compound	system	theory	remark	result
clean W(110) surface	reaction Mo(CO)6 → Mo(CO)5* + CO* at a full inhibitor layer of 1-octanethiol (bound by OctSH → C8H17S* + ½ H2; 6.1 per nm²), 1.48 nm² periodic slab, gas held at 10 Pa	transition-state theory on r2SCAN+rVV10	not checked against measurements; from a constrained structure, not a true saddle; the inhibitors move aside, over an unknown barrier; the top may be a constrained point on the way into the layer; with estimated vibrations	log₁₀ of the Arrhenius prefactor for the surface reaction starting from the adsorbed state, in s⁻¹, at 250 °C 10.0; base-10 logarithm of the unimolecular rate constant from the adsorbed state in s⁻¹ at 250 °C -35.6
clean Ir(111) surface	reaction Hf(NMe2)4 → Hf(NMe2)3* + NMe2* (Hf(NMe2)4 = tetrakis(dimethylamido)hafnium), 1.02 nm² periodic slab, gas held at 10 Pa	transition-state theory on rev-vdW-DF2//r2SCAN+rVV10	this method missed its lab check on sticking probabilities; crowded by its periodic images; the saddle may be that of another motion; with estimated vibrations	base-10 logarithm of the unimolecular rate constant from the adsorbed state in s⁻¹ at 250 °C 6.7
amorphous Si3N4 with 4.3 NH2 and 4.3 NH per nm², carrying the product of N-H* + Ru(cymene)(chd) → N-Ru(cymene)(chd·H)*	reaction Ru(cymene)(chd·H)* + H2 → RuH(cymene)(chd·H)* + H* (with that H on an atom that held the fragment), 1.16 nm² supercell	HSE06-D3(BJ)//r2SCAN+rVV10	not checked against measurements; its edge-sharing tetrahedra may be unusually reactive; one patch of a glass that a learned potential made; the reference surface relaxed to a lower form; the slab has a lower form; the surface rearranged as it relaxed	reaction energy to the adsorbed products, relative to the separated reactants 0.01 eV
a-Al2O3 slab with 7.2 surface OH per nm²	reaction O-[C8H11O2Si]* + MoCl5 → O-MoCl4* + [C8H11O2Si]Cl at a full inhibitor layer of trimethoxy(phenyl)silane (bound by SiPh(OMe)3 + H* → SiC8H11O2* + CH4O; 1.8 per nm²), 1.11 nm² supercell	r2SCAN+rVV10	not checked against measurements; a product has no bond to the surface, and might desorb; one patch of a glass that a learned potential made; the slab has a lower form	reaction energy to the adsorbed products, relative to the separated reactants -1.23 eV
bare TiN(100)	MoCl5 adsorbed on a full inhibitor layer of benzoic acid (bound by PhCOOH → C7H5O2* + ½ H2; 5.6 per nm²), less one molecule per cell,, 1.78 nm² cell, gas at 10 Pa	transition-state theory on rev-vdW-DF2//r2SCAN+rVV10	not checked against measurements; each molecule is taken to wait as the bound ion; the adsorbed precursor is ionized, so this holds only at about one per cell; with estimated vibrations	base-10 logarithm of the equilibrium fractional coverage of the intact adsorbate at 400 °C, without reactions -1.9
hydroxylated monoclinic ZrO2(-111), with 4.5 bridging OH per nm², carrying the product of O-H* + MoO2(acac)2 → O-MoO2(acac)* + Hacac	reaction MoO2(acac)* + H2 → (MoO2(acac)·H2)* (with its H-H bond parted), 1.33 nm² supercell	r2SCAN+rVV10	its electronic state is in doubt	length of the new H-O bond in the product (shorter of two) 0.96 Å; length of the new H-O bond in the product (longer of two) 0.96 Å
clean Cu(100) surface	reaction Ru(EtCp)2 → C14H17Ru* + H* (by C-H scission; Ru(EtCp)2 = bis(ethylcyclopentadienyl)ruthenium) at a full inhibitor layer of butanethiol (bound by BuSH → C4H9S* + ½ H2; 5.9 per nm²), less one molecule per cell,, 1.01 nm² supercell	r2SCAN+rVV10	the reference layer relaxed to a lower form	QTAIM charge of the reacting Cu atom at the transition state 0.36 e; QTAIM charge of the reacting C atom at the transition state -0.17 e; QTAIM charge of the reacting H atom at the transition state -0.08 e
a-SiO2 with 4.1 F/nm²	reaction F* + Hf(MeCp)2Me(OMe) → Me* + Hf(MeCp)2F(OMe) (Hf(MeCp)2Me(OMe) = methoxo(methyl)bis(methylcyclopentadienyl)hafnium), 1.45 nm² periodic slab, gas held at 10 Pa	transition-state theory on ωB97M-V//r2SCAN+rVV10	r2SCAN+rVV10 missed its lab check on sticking probabilities; a lower path may exist; one patch of a glass that a learned potential made; the adsorbed molecule has a nearly broken bond; the slab has a lower form; with estimated vibrations	base-10 logarithm of the unimolecular rate constant from the adsorbed state in s⁻¹ at 250 °C 0.2
a-HfO2 slab with 6.7 surface OH per nm²	reaction O-H* + ZrCl4 → O-ZrCl3* + HCl at a full inhibitor layer of (dimethylamino)trimethylsilane (bound by SiMe3(NMe2) + H* → SiC3H9* + C2H7N; 2.5 per nm²), 1.19 nm² supercell	HSE06-D3(BJ)//r2SCAN+rVV10	not checked against measurements; one patch of a glass that a learned potential made	transition-state energy referenced to the reactants at infinite separation -0.52 eV; activation barrier from the adsorbed state 0.96 eV; change in transition-state energy due to the inhibitor (inhibited − uninhibited, most favorable site on each) 1.35 eV; reaction energy to the adsorbed products, relative to the separated reactants -0.81 eV; overall reaction energy, separated reactants to separated products -0.60 eV
bare Ru(0001)	H2O adsorbed on a full inhibitor layer of isopropanol (bound by iPrOH → C3H7O* + ½ H2; 3.8 per nm²), 1.57 nm² cell	transition-state theory on r2SCAN+rVV10	this method missed its lab check on layers' densities and losses; includes a rearrangement of the surface	Arrhenius activation energy for molecular desorption (250 °C) 0.56 eV; log₁₀ of the Arrhenius prefactor for desorption of the intact molecule, in s⁻¹, at 250 °C 16.9; decadic logarithm of the molecular desorption rate constant in s⁻¹ at 150 °C 10.2; decadic logarithm of the molecular desorption rate constant in s⁻¹ at 250 °C 11.5; decadic logarithm of the molecular desorption rate constant in s⁻¹ at 350 °C 12.3; decadic logarithm of the molecular desorption rate constant in s⁻¹ at 450 °C 12.9
bare NiSi(010), in the setting Pnma, whose b is the shortest axis	tetrakis(dimethylamido)hafnium adsorbed on a full inhibitor layer of butanethiol (bound by BuSH → C4H9S* + H*; 4.4 per nm²), less one molecule per cell,, 1.13 nm² cell, gas at 10 Pa	transition-state theory on rev-vdW-DF2//r2SCAN+rVV10	not checked against measurements; crowded by its periodic images; the reference layer relaxed to a lower form; the slab has a lower form; with estimated vibrations	base-10 logarithm of the equilibrium fractional coverage of the intact adsorbate at 250 °C, without reactions -10.6
H-terminated Si(110) (one H per top-layer Si atom)	tricarbonyl(trimethylenemethane)ruthenium adsorbed, 1.25 nm² periodic slab, gas held at 10 Pa	transition-state theory on optB88-vdW//r2SCAN+rVV10	not checked against measurements	base-10 logarithm of the equilibrium fractional coverage of the intact adsorbate at 250 °C, without reactions -8.8